Q: What does AM05 give for the Zr$_{4}$FeAg (110) surface (P4/mcc, No. 124) (9.2 Å film)?
A: The mean density of states in a window of roughly ±0.2 eV centred on E$_{F}$ is 1.068 states/eV per atom.